Simulation summary

orthorhombic Al3HfNiRu2Zr2 (Amm2) by r2SCAN → unscreened free-electron (Drude) plasma energy 3.31 eV, smallest eigenvalue of the unscreened plasma frequency tensor 2.18 eV, lowest bulk plasmon energy 16.91 eV, solar absorptance αs (opaque) 42 %, light transmittance τv of a 10 nm layer 19 %, hyperbolic window width 0.00 eV
rhombohedral Na8O18Si6Zr (R-3m) by r2SCAN → ΔE(VB1–VB2) 0.00 eV